Computed values

Calculations on ZrNi9Al2 (P4/mmm, no. 123) with DFT-r2SCAN yield an ε′(633 nm) of -11 and an imaginary dielectric function ε2(633 nm) of 31.